| formula | symmetry | system | theory | remark | result |
|---|---|---|---|---|---|
| tetragonal Ti2C | #141 | Au on the Ti site (AuTi), 1/16 substitution | r²SCAN-L | - | density of electronic states g(E) within roughly 0.4 eV on either side of the Fermi level 0.669 states/eV per atom |
| monoclinic Ti8C4O3 | #12 | - | LDA | - | density of electronic states g(E) within roughly 0.4 eV on either side of the Fermi level 0.425 states/eV per atom |
| hexagonal Pt3W | #194 | Ta on the W site (TaW), 1/6 substitution | HSE06 | - | density of electronic states g(E) within roughly 0.4 eV on either side of the Fermi level 0.381 states/eV per atom |
| trigonal InCu3Ag2 | #156 | - | r²SCAN | - | density of electronic states g(E) within roughly 0.4 eV on either side of the Fermi level 0.303 states/eV per atom |
| ScNi9Ge2 | P4/mmm | - | AM05 | - | density of electronic states g(E) within roughly 0.4 eV on either side of the Fermi level 0.806 states/eV per atom |
| rhombohedral Sc7CBr12 | #146 | - | HSE12s | doubtful: the cells may differ in a second way, such as a distortion that only some of them made, so their differences needn't come from the stated change | density of electronic states g(E) within roughly 0.4 eV on either side of the Fermi level 0.307 states/eV per atom |
| Ca2Pd9Bi | P4/mmm | - | HSE06 | - | density of electronic states g(E) within roughly 0.4 eV on either side of the Fermi level 0.357 states/eV per atom |
| TaTi2C3 | P-3m1 | - | r²SCAN | - | density of electronic states g(E) within roughly 0.4 eV on either side of the Fermi level 0.241 states/eV per atom |
| trigonal TiMn2Li2Se6 | #162 | - | GGA-PBEsol | - | density of electronic states g(E) within roughly 0.4 eV on either side of the Fermi level 0.511 states/eV per atom; spin polarization near E_F -38.18 %; maximum spin magnetic moment on a single atom 2.315 Bohr magnetons |
| tetragonal TaTi | #123 | neutral Ta vacancy (VTa) (14-fold site), 32 atoms per supercell | TASK | - | density of electronic states g(E) within roughly 0.4 eV on either side of the Fermi level 1.298 states/eV per atom |
| tetragonal Cu3PdLa2Ge4 | #115 | neutral Pd antisite on the Cu site (PdCu) (5-fold site), 30 atoms per supercell | r²SCAN+SOC | - | density of electronic states g(E) within roughly 0.4 eV on either side of the Fermi level 0.418 states/eV per atom |
| VGe2 | I4/mmm | neutral B interstitial, 27-atom cell | v2-sregTM | - | density of electronic states g(E) within roughly 0.4 eV on either side of the Fermi level 0.414 states/eV per atom |
| NbRu2Al | Fm-3m | - | r²SCAN | - | density of electronic states g(E) within roughly 0.4 eV on either side of the Fermi level 0.080 states/eV per atom |
| orthorhombic W3NbS6Se2 | #44 | vanadium on the W site (next to 6 S), 1/6 substitution | r²SCAN+D3(BJ) | - | density of electronic states g(E) within roughly 0.4 eV on either side of the Fermi level 0.330 states/eV per atom |
| tetragonal IrCuLaGe2 | #119 | Pd on the Ir site (PdIr), 1/5 substitution | HSE03 | - | density of electronic states g(E) within roughly 0.4 eV on either side of the Fermi level 0.481 states/eV per atom |
| hexagonal Cu3Pd2Ba | #191 | - | r²SCAN+SOC | - | density of electronic states g(E) within roughly 0.4 eV on either side of the Fermi level 0.285 states/eV per atom |